First-principles data

Crystal; Space group; Theory; Mean interatomic distance between gallium and its 4 nearest neighbouring atoms [Å]; Mean interatomic distance between indium and its 4 nearest neighbouring atoms [Å]
InGaAlP2As; Cm; r²SCAN; 2.419; 2.555